DFT results

Formula & System & Method & Remark & Result \\
\hline
clean Mo(110) & one impact of a neutral 5 eV Cl atom, 0 K slab, normal-incidence trajectory whose line lies 0.87 Å from one Mo at the top and 0.84 Å from another Mo 2.1 Å under the top & RPBE on r2SCAN geometries & not checked against measurements; one trajectory, not a mean & residual energy change of the relaxed slab with the Cl and everything it emitted, at rest, versus the pristine slab and the isolated projectile -3.70 eV \\
bare Si(100) p(2x2) slab with tilted dimers & one impact of a neutral 50 eV Xe atom, arriving at 90° to the surface plane, directed at a point 0.1 Å from the highest silicon atom, line of approach 0.10 Å from top Si and 1.82 Å from Si 1.4 Å down from the top, target at 0 K & r2SCAN+rVV10 on r2SCAN geometries & not checked against measurements; the slab is thin for this impact; not converged with the k-mesh; one trajectory, not a mean & residual energy change of the relaxed slab with the Xe and everything it emitted, at rest, versus the pristine slab and the isolated projectile 15.25 eV \\